Simulation summary

| Compound | Symmetry | System | Theory | Result | observed |
|---|---|---|---|---|---|
| A15 Mo3Pt | Pm-3n | - | DFT-PBE | lattice constant a 5.009 Å; density 12.76 g/cm³; mean distance to the nearest neighbour 2.579 Å; mean distance from Pt to its 12 nearest neighbours 2.800 Å | a = 4.989 Å (A15) |
| Ga$_2$SeS | - | 2D sheet, parallel bilayer, S-on-Se stacking | PBE+D3(BJ) | lattice constant a 3.677 Å; mean distance to the nearest neighbour 2.409 Å; height between the outermost atoms 13.17 Å; spacing of the two layers' centres 8.443 Å | - |